Simulation summary

| compound | space group | method | remark | result |
|---|---|---|---|---|
| SbSeI (antimony selenoiodide) | P3m1 | r2SCAN+D3(BJ) | - | lowest optical-branch frequency at the BZ center (negative for an imaginary mode) 68.65 1/cm; average lattice thermal conductivity at room temperature 1.826 W m-1 K-1; phonon thermal conductivity κ_ph in the plane normal to c at room temperature 2.381 W m-1 K-1; direction-averaged lattice contribution to the thermal conductivity at room temperature with every element isotopically pure 1.829 W m-1 K-1 |
| AgSn | Cmcm | DFT (r2SCAN) | doubtful | Fermi velocity averaged over the Fermi surface 10.25 10⁵ m/s |